AlAu3Y4 (#25) by r2SCAN meta-GGA -> formation energy -0.81 eV per atom
SiTe4Zn2 (#121) by r2SCAN+rVV10 -> formation energy -0.33 eV per atom
KNiO8S2 (#147) by r2SCAN+U -> formation energy -1.58 eV per atom
C4NiSr3 (#12) by r2SCAN meta-GGA -> formation energy -0.15 eV per atom
Ba9O24Sc2Si6 (#148) by r2SCAN meta-GGA -> formation energy -3.33 eV per atom
Ni3O4 (#12) by r2SCAN+U -> formation energy -1.01 eV per atom
CoCu2Ni9 (#123) by r2SCAN meta-GGA -> formation energy 0.03 eV per atom
Fe2Hf3Zr2 (#12) by r2SCAN meta-GGA -> formation energy -0.03 eV per atom